tetragonal Fe2O5P (P4122, #91) by r2SCAN+U → maximum altermagnetic spin splitting 0.62 eV, average AM spin splitting 0.227 eV, stabilization energy of the best altermagnetic state over the best non-altermagnetic state 13.5 meV per magnetic atom